DFT results

amorphous SiO2 with 4.1 OH per nm², reaction Ru(tmm)(CO)3 → Ru(tmm)(CO)2* + CO (Ru(tmm)(CO)3 = tricarbonyl(trimethylenemethane)ruthenium) at a full inhibitor layer of pivalic acid (bound by tBuCOOH + OH* → C5H9O2* + H2O; 2.8 per nm²), 1.45 nm² cell, gas at 10 Pa / transition-state theory on HSE06-D3(BJ)//r²SCAN+rVV10 (remark: not checked against measurements; one patch of a glass that a learned potential made; the slab has a lower form; with estimated vibrations) / base-10 logarithm of the per-site net rate in s⁻¹ at 150 °C, assuming no competing reactions: -26.8 / base-10 logarithm of the per-site net rate in s⁻¹ at 250 °C, assuming no competing reactions: -22.0 / base-10 logarithm of the per-site net rate in s⁻¹ at 350 °C, assuming no competing reactions: -18.7
the reaction CH2CHCO* + O* → CHCHCO* + OH* on Ru(0001) / rev-vdW-DF2 (remark: this method missed its lab check) / energy barrier measured from the isolated adsorbed reactants: 1.48 eV
aqueous conversion of [Sr(C5H7O2)(H2O)6]⁺ (dodecahedral, singlet, ligand bound by 2 carbonyl O) to [Sr(C5H7O2)(H2O)7]⁺ (tricapped trigonal prismatic, singlet, ligand bound by 2 carbonyl O), balanced by liquid water; ligand, in any protonation state: acetylacetonate / LC-ωPBE-D3(BJ)/SMD//B3LYP-D4 with no outer waters (remark: not checked against measurements) / standard Gibbs energy change at 25 °C: 15.1 kJ mol⁻¹
amorphous In-Ga-Zn oxide (In:Ga:Zn = 1:3:2), O atom (neighbours Ga at 1.93 Å (which has 4 O), Ga at 1.96 Å (3 O), Ga at 2.01 Å (4 O), In at 2.41 Å (5 O); 2.36 Å from the defect) at an O vacancy (charge 0; the missing O was bonded to 3 Ga; nearest metals Ga at 1.4 Å, Ga at 1.7 Å, Ga at 2.1 Å, Ga at 3.5 Å and Ga at 3.5 Å) / r²SCAN with half a core hole (remark: such values missed their lab check; a learned potential made the glass) / chemical shift of the O K absorption edge onset vs. the same atom with the defect absent: -0.14 eV / centre-of-gravity shift of the O K-edge absorption spectrum with respect to the same atom in the defect-free cell: -0.49 eV